When Sc3RhAl3Sn2 (P-62m) is calculated with DFT (r2SCAN), the avg. Bader charge (Sc) is 1.50 e, the avg. Bader charge (Rh) is -3.74 e, the avg. Bader charge (Al) is 1.23 e and the avg. Bader charge (Sn) is -2.22 e.

We ran DFT (r2SCAN) on SrSnSi (C2/m) and found that its Sr 4d projected DOS at the Fermi level (states/eV per Sr atom) is 0.10, its Sn 5s projected DOS at the Fermi level (states/eV per Sn atom) is 0.035, its Sn 5p projected DOS at the Fermi level (states/eV per Sn atom) is 0.092 and its Si 3p projected DOS at the Fermi level (states/eV per Si atom) is 0.065.

When Sc12TiAl3 (P4/mmm) is calculated with DFT (r2SCAN), the avg. Bader charge (Sc) is 0.84 e, the avg. Bader charge (Ti) is -2.18 e and the avg. Bader charge (Al) is -2.36 e.

When AgVTeO6 (P-31c) is calculated with DFT (r2SCAN), the effective mass of electrons in the (001) plane is 0.64 m₀ and the effective mass of electrons along the crystallographic c axis is 8.9 m₀.

When C7H14BiNO2S2 (P2_1) is calculated with r2SCAN+rVV10, the avg. Bader charge (N) is -1.11 e, the avg. Bader charge (H) is 0.04 e, the avg. Bader charge (Bi) is 1.50 e, the avg. Bader charge (C) is 0.34 e, the avg. Bader charge (O) is -1.26 e and the avg. Bader charge (S) is -0.45 e.

When SrPd2Al3 (Cmcm) is calculated with DFT (r2SCAN), the absorption cross section per unit volume of a small sphere in water from 400 to 700 nm is 20 μm²/μm³ and the absorption cross section per unit volume of a small sphere in water from 700 to 1350 nm is 7.5 μm²/μm³.

We ran DFT (r2SCAN) on ScNbO4 (Cmmm) and found that its valence-band separation E_v1 − E_v2 is 0.51 eV.

When TiCl4·5H2O (C2/c) is calculated with r2SCAN+rVV10, the electron effective mass m* is 7.90 m₀.

When Au2TiGa (Fm-3m) is calculated with DFT (r2SCAN), the atomic volume is 16.6 Å³/atom.

We ran hybrid DFT (HSE06) on AlSeI (Pca2_1) and found that its calculated bandgap is 3.84 eV.

When Mg6PtSn2 (Immm) is calculated with DFT (r2SCAN) (remark: metallic, and in good metals electrons carry most of the heat), the B/G ratio is 2.64, the longitudinal speed of sound is 4.14 km s⁻¹, the shear sound velocity is 2.08 km s⁻¹, the Debye sound velocity v_D is 2.33 km s⁻¹, the T_D is 241 K and the minimum lattice thermal conductivity is 0.55 W/mK.

When KBr·H2O (Pmma) is calculated with r2SCAN+rVV10, the atomic volume is 20.2 Å³/atom.